First-principles data

zinc atom replacing aluminum at the Σ3 [1-10](112) symmetric tilt grain boundary in RhAl of CsCl type, most stable site, solute coverage of 1 atom per 0.87 nm² | DFT-r2SCAN | d_min(Zn-Al) at the Zn solute: 2.59 Å | d_min(Zn-Rh) at the Zn solute: 2.59 Å | Bader charge of the Zn solute: 0.29 e | atomic volume of the Zn solute (Voronoi): 13.9 Å^3